Computed values

Q: What does transition-state theory on optB88-vdW//r²SCAN+rVV10 give for HfCl4 adsorbed on a full inhibitor layer of octylphosphonic acid (bound by OctPO3H2 → PC8H18O3* + ½ H2; 5.7 per nm²) on clean (0001) surface of ruthenium (1.57 nm² surface unit cell, gas-phase pressure of 10 Pa) (remark: not checked against measurements; with estimated vibrations)?
A: The log10(equilibrium coverage) of the molecularly adsorbed species at 250 °C, as a fraction of sites and with reactions neglected is -8.5.

Q: What does transition-state theory on r²SCAN+rVV10 give for triisobutylaluminium adsorbed on a full inhibitor layer of aniline (bound by aniline → C6H6N* + ½ H2; 2.7 per nm²) on clean (110) surface of tungsten (1.48 nm² surface unit cell, gas-phase pressure of 10 Pa) (remark: not checked against measurements; with estimated vibrations)?
A: The log10(equilibrium coverage) of the molecularly adsorbed species at 250 °C, as a fraction of sites and with reactions neglected is -1.6.

Task: estimate the transition-state theory on optB88-vdW//r²SCAN+rVV10 result for Mo(CO)6 adsorbed on a full inhibitor layer of 1-octanethiol (bound by OctSH → C8H17S* + ½ H2; 5.6 per nm²), less one molecule per cell, on bare TiN(100) (1.78 nm² cell, gas at 10 Pa) (remark: not checked against measurements; its electronic state is in doubt; the reference layer relaxed to a lower form; with estimated vibrations).
Answer: log10(equilibrium coverage) of the molecularly adsorbed species at 250 °C, as a fraction of sites and with reactions neglected -7.1

Q: What does transition-state theory on ωB97M-V//r²SCAN+rVV10 give for methoxo(methyl)bis(methylcyclopentadienyl)hafnium adsorbed on amorphous HfO2 with no terminating surface groups (1.19 nm² surface unit cell, gas-phase pressure of 10 Pa) (remark: not checked against measurements; crowded by its periodic images; one patch of a glass that a learned potential made; the adsorbed molecule has a nearly broken bond)?
A: The log10(equilibrium coverage) of the molecularly adsorbed species at 250 °C, as a fraction of sites and with reactions neglected is 0.0.

Task: estimate the transition-state theory on optB88-vdW//r²SCAN+rVV10 result for MoCl5 adsorbed on α-cristobalite SiO2(101) with 4.9 Cl per nm² (1.63 nm² cell, gas at 10 Pa) (remark: not checked against measurements).
Answer: log10(equilibrium coverage) of the molecularly adsorbed species at 250 °C, as a fraction of sites and with reactions neglected -8.8

Q: What does transition-state theory on optB88-vdW//r²SCAN+rVV10 give for bis(ethylbenzene)molybdenum adsorbed on a full inhibitor layer of butylphosphonic acid (bound by BuPO3H2 → PC4H10O3* + ½ H2; 5.9 per nm²), less one molecule per cell, on clean (110) surface of molybdenum (1.54 nm² surface unit cell, gas-phase pressure of 10 Pa) (remark: not checked against measurements; the reference layer relaxed to a lower form; with estimated vibrations)?
A: The log10(equilibrium coverage) of the molecularly adsorbed species at 250 °C, as a fraction of sites and with reactions neglected is -7.4.

Task: estimate the transition-state theory on ωB97M-V//r²SCAN+rVV10 result for MoO2Cl2 adsorbed on a full inhibitor layer of (dimethylamino)dimethyl(3,3,3-trifluoropropyl)silane (bound by SiMe2(C2H4CF3)(NMe2) + H* → SiC5H10F3* + C2H7N; 1.8 per nm²) on amorphous Al2O3 surface with an OH density of 7.2 nm⁻² (1.11 nm² surface unit cell, gas-phase pressure of 10 Pa) (remark: not checked against measurements; one patch of a glass that a learned potential made; the slab has a lower form; with estimated vibrations).
Answer: log10(equilibrium coverage) of the molecularly adsorbed species at 400 °C, as a fraction of sites and with reactions neglected -10.2

Q: What does transition-state theory on optB88-vdW//r²SCAN+rVV10 give for RuO4 adsorbed on a full inhibitor layer of butyl(dimethylamino)dimethylsilane (bound by SiMe2(nBu)(NMe2) → SiC8H20N* + ½ H2; 1.3 per nm²), less one molecule per cell, on clean (111) surface of copper (1.48 nm² surface unit cell, gas-phase pressure of 10 Pa) (remark: not checked against measurements; a better pose may have been missed; with estimated vibrations)?
A: The log10(equilibrium coverage) of the molecularly adsorbed species at 250 °C, as a fraction of sites and with reactions neglected is 0.0.

Task: estimate the transition-state theory on HSE06-D3(BJ)//r²SCAN+rVV10 result for bis(ethylcyclopentadienyl)ruthenium adsorbed on a full inhibitor layer of octylphosphonic acid (bound by OctPO3H2 + NH2* → PC8H18O3* + NH3; 4.3 per nm²), less one molecule per cell, on amorphous Si3N4 film surface with NH2 and NH site densities of 4.3 and 4.3 nm⁻², respectively (1.16 nm² surface unit cell, gas-phase pressure of 10 Pa) (remark: not checked against measurements; one patch of a glass that a learned potential made; the reference layer relaxed to a lower form; the slab has a lower form; with estimated vibrations).
Answer: log10(equilibrium coverage) of the molecularly adsorbed species at 250 °C, as a fraction of sites and with reactions neglected -9.2

Task: estimate the transition-state theory on ωB97M-V//r²SCAN+rVV10 result for tetrakis(dimethylamido)hafnium adsorbed on H-capped germanium (100)-(2×1) surface, one H on each atom of the dimers (1.28 nm² surface unit cell, gas-phase pressure of 10 Pa) (remark: not checked against measurements).
Answer: log10(equilibrium coverage) of the molecularly adsorbed species at 250 °C, as a fraction of sites and with reactions neglected -8.1

Q: What does transition-state theory on optB88-vdW//r²SCAN+rVV10 give for HfCl4 adsorbed on a full inhibitor layer of butanethiol (bound by BuSH + OH* → C4H9S* + H2O; 3.8 per nm²) on disordered RuO2 layer on Ru(0001), with 3.8 OH per nm² (a model of ruthenium's native oxide) (1.57 nm² cell, gas at 10 Pa) (remark: not checked against measurements; its electronic state is in doubt; one patch of a glass that a learned potential made; with estimated vibrations)?
A: The log10(equilibrium coverage) of the molecularly adsorbed species at 250 °C, as a fraction of sites and with reactions neglected is -2.9.